First-principles data

Formula; Space group; System; Functional; Result
Heusler FeCo2In; Fm-3m, #225; biaxial ε_∥ = -1.5%, (001) plane; PBEsol; "mass density 9.495 g/cm3; mean NN distance 2.541 Å; d_min(In–first shell) 2.541 Å; first-shell In bond distance (max.) 2.541 Å; out-of-plane strain normal to (001) 2.195 %"
Ac3In; P63/mmc, #194; -; r2SCAN; "mass density 8.561 g/cm3; mean NN distance 3.628 Å; cell length a 7.749 Å; c 5.937 Å; average distance from the In site to its 12 nearest neighbors 3.755 Å"